DFT-r2SCAN run on (100) B1 CaS surface finished: specific surface energy = 0.5 J/m^2
DFT-r2SCAN run on Y5Ge3C (P63/mcm), (10-11) surface (remark: perhaps lowered by a distortion) finished: specific surface energy = 1.1 J/m^2
DFT-r2SCAN run on (11-1) Cu2HgSiSe3S surface (Cm, #8) finished: specific surface energy = 0.4 J/m^2
DFT-r2SCAN run on (001) MgHg3S4 surface (I-42m, #121) finished: specific surface energy = 0.2 J/m^2
DFT-r2SCAN run on (101) Mo5Ge3 surface (I4/mcm, #140) finished: specific surface energy = 1.8 J/m^2
DFT-PBEsol run on (10-10) Ti2AlC MAX phase surface finished: specific surface energy = 2.2 J/m^2
DFT-r2SCAN run on (110) Li2NiGa surface (F-43m, #216), spin polarisation off finished: specific surface energy = 1.0 J/m^2
r²SCAN+rVV10 run on Sc2GeO5 (C2/c), (100) surface finished: specific surface energy = 1.3 J/m^2
DFT-r2SCAN run on (011) orthorhombic Fe3B surface finished: specific surface energy = 2.6 J/m^2
DFT-r2SCAN run on (001) Mo5GaC2 surface (Immm, #71) finished: specific surface energy = 2.5 J/m^2
r²SCAN+rVV10 run on (011) BaSn2S3 surface (P21/m, #11) finished: specific surface energy = 0.4 J/m^2
r²SCAN+rVV10 run on (001) MnP-type PdGe surface (Pnma, #62) finished: specific surface energy = 1.4 J/m^2
DFT-r2SCAN run on Heusler Ni2MnSb (Fm-3m), (211) surface finished: specific surface energy = 1.2 J/m^2
r²SCAN+rVV10 run on (101) Nb3B3C surface (Cmcm, #63) finished: specific surface energy = 2.7 J/m^2
DFT-r2SCAN run on (10-14) ScAl(BO3)2 surface (R-3, #148) finished: specific surface energy = 1.0 J/m^2
r²SCAN+rVV10 run on (11-20) MgZnTeS surface (P3m1, #156) finished: specific surface energy = 0.5 J/m^2
DFT-r2SCAN run on (10-14) LiScS2 surface (R-3m, #166) finished: specific surface energy = 0.5 J/m^2
DFT-r2SCAN run on (10-14) CdInAsS surface (R3m, #160) finished: specific surface energy = 0.7 J/m^2
DFT-r2SCAN run on (100) Sr2Ru3O8 surface (C2/m, #12) finished: specific surface energy = 0.9 J/m^2
r²SCAN+rVV10 run on (111) Ag3AuTe2 surface (I4132, #214) finished: specific surface energy = 0.6 J/m^2
DFT-r2SCAN run on AgHg2AlSe4 (I-4), (001) surface (remark: may be polar) finished: specific surface energy = 0.4 J/m^2
r²SCAN+U run on (110) BaMgCrF7 surface (P21/c, #14) finished: specific surface energy = 0.6 J/m^2
DFT-r2SCAN run on (114) Tb3Ni4Si4 surface (Immm, #71), spin polarisation off finished: specific surface energy = 1.5 J/m^2
r²SCAN+rVV10 run on (101) CuCd2GaTe4 surface (I-42m, #121) finished: specific surface energy = 0.5 J/m^2